DFT results

4H-silicon carbide, substitutional aluminum impurity at the silicon site paired with a substitutional boron impurity at the carbon site, 4H, q = 0, sites: C (4 Si at 1.89 Å) and Si (4 C at 1.89–1.90 Å) by r2SCAN meta-GGA (remark: such values missed their lab check; the frozen core may make Si's shifts 10 to 20% too large) -> mean Si 2p BE shift vs. defect-free bulk in the initial-state approximation (2 atoms 2.4 Å from the defect centre, lower-valued of 2 groups at this distance) -0.42 eV, initial-state Si 2p core-level shift (CLS, binding-energy scale) from pristine bulk for one atom in the shell 2.4 Å from the defect center, higher in value of the shell's 2 site classes -0.36 eV, Si 2p XPS binding energy shift from the pristine host (initial-state approximation, one atom 3.3 Å away from the defect center) -0.11 eV, initial-state chemical shift of the Si 2p binding energy with respect to the defect-free host, averaged over 2 atoms located 3.7 Å from the center of the defect -0.05 eV, initial-state ΔEB(Si 2p), defective minus perfect crystal, for a single atom 3.9 Å from the defect centre (lower signed value of 2 site types there) 0.01 eV, initial-state Si 2p core-level shift (CLS, binding-energy scale) from pristine bulk for one atom in the shell 3.9 Å from the defect center, higher in value of the shell's 2 site classes 0.08 eV
zinc-blende Si0.5Ge0.5, substitutional gallium impurity at the silicon site paired with a substitutional phosphorus impurity at the germanium site, ordered alloy, charge state 0 by r2SCAN meta-GGA (remark: such values missed their lab check; one k-point can split like atoms by about 0.3 eV) -> initial-state chemical shift of the Si 2p binding energy with respect to the defect-free host, averaged over 3 atoms located 3.0 Å from the center of the defect 0.47 eV, initial-state chemical shift of the Ge 2p binding energy with respect to the defect-free host, averaged over 3 atoms located 3.1 Å from the center of the defect -0.33 eV, initial-state chemical shift of the Ge 2p binding energy with respect to the defect-free host, averaged over 5 atoms located 4.1 Å from the center of the defect 0.10 eV, initial-state chemical shift of the Ge 2p binding energy with respect to the defect-free host, averaged over 3 atoms located 4.9 Å from the center of the defect 0.09 eV